Simulation summary

compound	space group	functional	result
Ba3Tb2O5Cl2	I4/mmm, tetragonal	r²SCAN	elastic modulus c11 132 GPa; elastic modulus c12 76.1 GPa; elastic modulus c13 38.2 GPa; elastic modulus c33 102 GPa; elastic modulus c44 24.3 GPa; elastic modulus c66 56.2 GPa
GaTh4Se3	Pm-3m, cubic	r2SCAN+rVV10	PDOS(E_F) of gallium 4s orbitals per eV per atom of Ga 0.015; PDOS(E_F) of gallium 4p orbitals per eV per atom of Ga 0.49; PDOS(E_F) of thorium 6d orbitals per eV per atom of Th 0.76; PDOS(E_F) of thorium 5f orbitals per eV per atom of Th 0.51; PDOS(E_F) of selenium 4p orbitals per eV per atom of Se 0.053